Computed values

Crystal  Space group  Theory  Computed E_g [eV]
Cu1 O1 P1 Y1  P4/nmm, No. 129  DFT-r2SCAN  0.0
Sc-Mg-Hf-Ag compound ScMgHfAg  P4mm, No. 99  DFT-r2SCAN  0.0
thorium niobium nitride (Th3NbN6)  Cmc21, No. 36  DFT-HSE06  0.0
rubidium neptunium plutonium sulfide (Rb2NpPuS4)  P2/m, No. 10  DFT-HSE06  1.4
Ba-Mg compound Ba4Mg  I4/mmm, No. 139  DFT-r2SCAN  0.0
potassium lithium neptunium selenide (K3LiNp2Se6)  C2/m, No. 12  r2SCAN+rVV10  1.2
Ge1 Na2 O6 Po1  P-31c, No. 163  DFT-HSE06  2.9
barium iron niobium oxide (Ba3FeNb2O9)  C2/m, No. 12  DFT-HSE06  1.9
magnesium zinc selenide (Mg3ZnSe4)  P-43m, No. 215  DFT-HSE06  3.2
zinc cobalt fluoride (ZnCoF6)  R-3, No. 148  r2SCAN+U  2.0
O7 P2 V1 Zn1  P-1, No. 2  r2SCAN+U  2.2
zinc aluminum chromium sulfide (Zn2AlCr3S8)  R-3m, No. 166  DFT-HSE06  2.5
Cr1 O10 Si4  P-1, No. 2  DFT-HSE06  3.7
cerium tungsten nitride (Ce2WN4)  I4/mmm, No. 139  DFT-HSE06  0.2
silver copper rhodium oxide (Ag2CuRhO4)  P2/m, No. 10  r2SCAN+U  0.0
Ba-Ir-In-Sn compound Ba2Ir2InSn3  Cm, No. 8  DFT-r2SCAN  0.0
rubidium cadmium nickel chloride (Rb3Cd2NiCl9)  P-3m1, No. 164  r2SCAN+U+rVV10  2.8
CdIn2Br4  Pbam  DFT-HSE06  2.5
C26H24CoN10O4S4  P-1, No. 2  r2SCAN+rVV10  0.8
Mg1 Mn1 O7 P2  P-1, No. 2  r2SCAN+U  4.5
La-Ag-Bi compound LaAg2Bi2  Cmcm, No. 63  r2SCAN+rVV10  0.0
RbLi2NbS4  I-42m  DFT-HSE06  3.1
Li1 S4 Sc1 Te1  Imma, No. 74  DFT-HSE06  1.2
yttrium zinc selenide (Y6ZnSe5)  C2/m, No. 12  DFT-HSE06  0.0